DFT results

SiCl3F adsorbed on C49 TiSi2(021) with Si termination (a < c < b setting); detailed balance with unit sticking on optB88-vdW//rev-vdW-DF2 (remark: the same calculation in rev-vdW-DF2 missed its lab check on binding energies); log10(k_d/s⁻¹) for desorption at 200 °C: 12.0; log10(k_d/s⁻¹) for desorption at 300 °C: 12.6; log10(k_d/s⁻¹) for desorption at 400 °C: 13.0
amorphous InGaZnO4, In atom (bonded to 5 O; 2.89 Å from the defect) at interstitial H (charge +1; as a hydroxyl; nearest metals Zn at 2.5 Å, Ga at 2.5 Å, In at 2.6 Å, Zn at 2.6 Å and In at 2.9 Å); DFT-r2SCAN (remark: such values missed their lab check, which had only other elements; a learned potential made the glass; includes a lasting rearrangement of the glass); ¹¹⁵In nuclear quadrupole coupling constant (C_Q): -132 MHz; asymmetry parameter of the nuclear quadrupole interaction: 0.06
O-covered Ir(111) (0.25 ML, fcc sites, 2×2), O atom (bonded to H and C, and to Ir of the surface) of intact adsorbed CF3COOH, coverage 0.98 per nm²; RPBE ΔSCF on r²SCAN+rVV10 geometries (remark: not checked against measurements; at best metastable, as a reacted form is lower; a bond of the surface opens); oxygen 1s binding energy plus the work function of the adsorbate-free surface, relative to the 1s binding energy of oxygen bonded to hydrogen and carbon in CF3COOH vapor: -4.23 eV
a 4-atom Ir cluster on bare α-Al2O3(0001), unreacted with the surface; DFT-PBEsol (remark: the same calculation in r2SCAN+rVV10 missed its lab check; the flat form isn't level); energy of the heaped or upright form less the flat-lying form: 0.30 eV
slab model of the orthorhombic Pca21 ZrO2 (001) surface (free-standing, 6 cation layers), polar axis c, 1×2 cell, with 2 × (OH⁻ added on the positive face and H⁺ added on the negative face), doped with 1 Al for Zr and 1 interstitial H per 53 Å² cell, dopants in the outermost cation layer at the polarization's negative face; one-shot HSE06 on r²SCAN+rVV10 orbitals and geometries (remark: the same calculation in r2SCAN+rVV10 missed its lab check); dopant segregation energy referenced to the central layers of the film (negative values favour segregation): -1.435 eV per Al
NH2(a) + O(a) → NH(a) + OH(a) step at the silicon-terminated (011) plane of IrSi (indexed with b < a < c); harmonic transition-state theory on RPBE//rev-vdW-DF2 (remark: a lower minimum lies just before the saddle); log10 of the forward rate constant in site⁻¹ s⁻¹ at 200 °C and unit coverages: 10.9; log10 of the forward rate constant in site⁻¹ s⁻¹ at 300 °C and unit coverages: 11.0; log10 of the forward rate constant in site⁻¹ s⁻¹ at 400 °C and unit coverages: 11.1
Cu_6/CoSi2(111) (bare, Si-Co-Si-terminated), lowest form found, unreacted with the surface; r²SCAN+rVV10 (remark: this method missed its lab check); binding energy per atom relative to isolated adatoms (positive = bound): -0.58 eV; E/atom above the bulk metal: -0.06 eV; energy released per atom on forming the adsorbed cluster from free gas-phase atoms (positive if exothermic): 4.20 eV; dissociation energy into adsorbed 3-atom and 3-atom clusters: -0.52 eV
reaction AlH2(dmap)* → AlH(dmap)* + H* on Al-terminated θ-CuAl2(001), dmap: 1-dimethylamino-2-propoxide; r²SCAN+rVV10//rev-vdW-DF2 (remark: the same calculation in rev-vdW-DF2 missed its lab check); transition-state energy relative to the adsorbed reactant: 0.72 eV; E_TS relative to the gas-phase reactant: -1.81 eV
cubic Nb (space group Im-3m), in shear on (001) along [100], other stresses relaxed; DFT-r2SCAN (remark: the structure may change to another form before the highest stress); strain normal to the shear plane at 17.5% shear strain: 0.1 %; strain normal to the shear plane at 21% shear strain: 0.5 %; strain normal to the shear plane at 24.5% shear strain: 1.1 %; strain normal to the shear plane at 28% shear strain: 1.9 %; strain normal to the shear plane at 29.8% shear strain: 2.1 %
GeCl(NH2)2⁻ + NH2 dissociation channel of gas-phase GeCl(NH2)3⁻; ωB97M-V//ωB97X-D3(BJ) (remark: not checked against measurements); ΔE of dissociation at 0 K: 1.29 eV
centrosymmetric orthorhombic (Pbcn) Hf0.5Zr0.5O2 with Sc dopants on 12.5% and Nb dopants on 12.5% of the metal sites, stress-free, one quasi-random Hf12Zr12Sc4Nb4O64 cell; DFT (LDA) (remark: not checked against measurements); smallest pseudocubic lattice constant: 4.892 angstrom; intermediate edge length of the pseudocubic cell: 5.124 angstrom; long-axis lattice parameter of the pseudocubic cell: 5.605 angstrom
amorphous In-Ga-Zn oxide (In:Ga:Zn = 10:1:1), In atom (bonded to 6 O at 2.10 to 2.26 Å) (the higher in coupling of 2 such), defect-free, quenched sample 1; r²SCAN with semicore states (remark: such values missed their lab check, which had only other elements; a learned potential made the glass); ¹¹⁵In nuclear quadrupole coupling constant (C_Q): 206 MHz
[Sn(C2H6O7P2)(OH)2(H2O)2]⁰(aq), octahedral, singlet, ligand bound by 2 phosphoryl O, protonated at alcohol O and phosphoryl O ×2; ligand, in any protonation state: 1-hydroxyethane-1,1-diphosphonate; B3LYP-D4/C-PCM with 12 explicit outer waters; mean length of the Sn–O bonds to the ligand's phosphoryl donors: 2.096 angstrom; average Sn–OH bond length: 2.040 angstrom; Sn–water bond distance (avg.): 2.131 angstrom; number of H-bonds donated to outer-shell waters: 5; no. of H-bonds accepted from outer H₂O: 7
bare Rh(111), surface Rh atom (bonded to H and 9 Rh, and to Si of the adsorbate; 0.1 Å above the adsorbate-free surface's top heavy atom; one of 3 alike) beside the adsorbed product of the step SiH3* → SiH2* + H* (earlier: SiH4 dissociates at its bond to H), coverage 1.01 per nm²; r²SCAN ΔSCF on r²SCAN+rVV10 geometries (remark: its lab check passed, but had no case like this; two H had left the Si atom beforehand, which the equation doesn't show; the product may have lower forms); rhodium 3d5/2 electron binding energy below the Fermi level after calibration against a single experimental peak: 306.99 eV; Rh 3d5/2 chemical shift referenced to the substrate's own Rh 3d5/2 line: -0.23 eV; Rh 3d5/2 CLS in the initial-state approximation, relative to the substrate peak: -0.45 eV; final-state component of the Rh 3d5/2 CLS (referenced to the substrate line): 0.22 eV
tetragonal Ti2N (space group P42/mnm), C(i) center, most stable site, C takes a site of N and pushes that atom out, C next to 6 Ti, host N displaced off the lattice sites; DFT-r2SCAN; shortest C-Ti interatomic distance: 2.09 angstrom; off-center displacement of C from the vacancy at the nearest ideal N site: 0.03 angstrom
surface reaction CHCHCHCHCHCH* → CHCHCHCHCHC* + H* on the Al-terminated γ-TiAl(110) surface; harmonic transition-state theory on rev-vdW-DF2 (remark: this method missed its lab check on barriers); log10 of the forward rate constant in s⁻¹ at 200 °C: 8.6; log10 of the forward rate constant in s⁻¹ at 300 °C: 9.4; log10 of the forward rate constant in s⁻¹ at 400 °C: 10.0; log10(k_rev/s⁻¹) at 300 °C, per site at unit coverages: 3.4
V_O near the a-Al2O3/a-In3GaZn2O8 interface, 1.4 Å into the amorphous Al2O3 from interface 2, total charge 0, reaction: the O vacancy + H2 → 2 H on its cations; RPBE + transition-state theory with a kT/h prefactor (remark: one path at one site in one model; the reactants have a lower arrangement; not checked against measurements); log10 of the forward rate constant (s⁻¹) from the ZPE-corrected barrier at 125 °C: 4.3; log10 of the forward rate constant (s⁻¹) from the ZPE-corrected barrier at 400 °C: 8.0
amorphous mixed oxide of indium, gallium and zinc in the atomic proportions 1:1:4, Zn atom (bonded to 4 O; 2.95 Å from the defect) at an O vacancy holding one H (charge +1; as H on metal; the missing O was bonded to 1 In, 1 Ga and 1 Zn; nearest metals In at 1.8 Å, Zn at 2.5 Å, Ga at 2.6 Å, In at 3.2 Å and Zn at 3.4 Å); LAK on r²SCAN geometries (remark: such values missed their lab check; a learned potential made the glass); zinc-67 quadrupolar coupling C_Q: 26.6 MHz
(0001) surface of β-Si3N4 with 6.0 OH and 6.0 NH groups per square nanometre, butanal adsorbed, 1.50 nm² cell; transition-state theory on HSE06-D3(BJ)//r²SCAN+rVV10 (remark: not checked against measurements; the slab has a lower form); Arrhenius activation energy E_a,des for desorption of the intact molecule, T = 250 °C: 0.63 eV; log10 of the molecular desorption rate constant in s⁻¹ at 150 °C: 9.2; log10 of the molecular desorption rate constant in s⁻¹ at 250 °C: 10.7; log10 of the molecular desorption rate constant in s⁻¹ at 350 °C: 11.6; log10 of the molecular desorption rate constant in s⁻¹ at 450 °C: 12.3
In-Zn-O in the amorphous phase (In:Zn at. ratio 1:1), O atom (bonded to 1 In and 3 Zn at 1.93 to 2.10 Å), defect-free, quenched sample 1; HSE06 on r²SCAN geometries (remark: such values missed their lab check; a learned potential made the glass); ¹⁷O NMR quadrupolar coupling parameter C_Q: 1.67 MHz
ZnEt2 adsorbed on bare monoclinic HfO2(-111), coverage 0.76 per nm², intact; r²SCAN+rVV10; Q_Bader(adsorbate), net: 0.00 e; adsorption-induced change in vacuum level, ΔE_vac: -0.29 eV
α-cristobalite SiO2(101) with 4.9 single silanols per nm², C atom (bonded to 3 H and N; one of 6 alike) of intact adsorbed Al(NMe2)3, coverage 0.61 per nm²; r²SCAN on r²SCAN+rVV10 geometries (remark: at best metastable, as a reacted form is lower); Bader atomic charge q(C) in the electronic ground state: 0.35 e; net Bader charge of the core-ionized carbon atom, core-hole charge included: -0.76 e; gain in QTAIM electron population of the adsorbate due to the core hole (exaggerates the charge transfer): 0.07; max–min spread in initial-state C 1s chemical shifts among like atoms: 0.22 eV
cleavage of the Si–O bond by H3PO4 in water for the SiF3-OSi(OH)2F cluster model of SiO2, 3 further explicit waters, etchant at 1 mol/L, associative path; ωB97M-V/SMD//B3LYP-D4 (remark: this method missed its lab check); G_rel of TS4 (Si-O scission, H transfer, T = 25 °C, isolated reactants as zero): 36.4 kJ mol⁻¹; relative Gibbs energy of the post-reaction complex (25 °C, separated reactants as zero): 25.7 kJ mol⁻¹
outward diffusion of O at the Si-terminated NiSi2(111) surface, 2.0 O atoms/nm², from its most stable site 2.58 to 5.16 Å deep to that up to 2.58 Å deep; RPBE on rescaled rev-vdW-DF2 geometries (remark: not checked against measurements; a whole plane shifted sideways, so it may depend on the slab's size); E_a (overall, without ZPE): 0.84 eV